Computed values

DFT (r2SCAN) predicts that K₂O₈RbScV₂ [#164] has a r2SCAN band gap without spin-orbit coupling of 3.53 eV.

DFT (r2SCAN) predicts that CaAlO(BO3) [Ccc2] has a r2SCAN band gap without spin-orbit coupling of 5.46 eV.

DFT (r2SCAN) gives RbSH [P21/m] a r2SCAN band gap without spin-orbit coupling of 3.75 eV.

DFT (r2SCAN) gives AcO₂SSc [#99] a r2SCAN band gap without spin-orbit coupling of 3.66 eV.

DFT (r2SCAN) gives Ca₃LaO₆Rh [#167] a r2SCAN band gap without spin-orbit coupling of 2.32 eV.

DFT (r2SCAN) predicts that HgP₂ [#96] has a r2SCAN band gap without spin-orbit coupling of 1.36 eV.

DFT (r2SCAN) predicts that K₂MgTe₄Th [#10] has a r2SCAN band gap without spin-orbit coupling of 1.59 eV.

DFT (r2SCAN) predicts that C₁₁H₁₄N₃O₅P [#2] has a r2SCAN band gap without spin-orbit coupling of 4.19 eV.

DFT (r2SCAN) gives HfSe₄Te [#12] a r2SCAN band gap without spin-orbit coupling of 0.79 eV.

DFT (r2SCAN) gives CuScSnS3 [P21/m] a r2SCAN band gap without spin-orbit coupling of 1.04 eV.

DFT (r2SCAN) gives C6H8N10 [P21/c] a r2SCAN band gap without spin-orbit coupling of 2.98 eV.

DFT (r2SCAN) predicts that NaNS2O4F2 [P21/c] has a r2SCAN band gap without spin-orbit coupling of 6.52 eV.

DFT (r2SCAN) gives BiBr₆Y [#5] a r2SCAN band gap without spin-orbit coupling of 3.93 eV.

DFT (r2SCAN) predicts that KAgP2O6 [P21/c] has a r2SCAN band gap without spin-orbit coupling of 3.40 eV.

DFT (r2SCAN) predicts that Br₈Li₃Na₅ [#166] has a r2SCAN band gap without spin-orbit coupling of 5.20 eV.

DFT (r2SCAN) gives FGeN [#36] a r2SCAN band gap without spin-orbit coupling of 3.37 eV.